Formula	Symmetry	Theory	Remark	Heat of formation [eV/atom]
ZrPt2S4Se2	P3m1	SevenNet-0 (machine-learned potential)	doubtful: it includes the strain energy of another functional's geometry	-0.69
orthorhombic VNiGe	Pnma	hybrid DFT (HSE06)	doubtful: it includes the strain energy of another functional's geometry	-0.38
monoclinic InAl2As2Sb	Cm	vdW-DF-cx	doubtful: it includes the strain energy of another functional's geometry	-0.25
tetragonal Hf4Fe3Zn	P4/mmm	mBEEF	doubtful: it includes the strain energy of another functional's geometry	-0.30
orthorhombic ZrRhGa	Pnma	DFT (r2SCAN)	-	-0.88
HfRh4Cu2Si	P4/mmm	r²SCAN+SOC	doubtful: it includes the strain energy of another functional's geometry	-0.63
monoclinic Fe2Pt4SeS3	Cm	DFT-PBEsol	-	-0.24
tetragonal Ti3Mo	I4/mmm	PET-MAD-S 1.6 (machine-learned potential)	-	0.04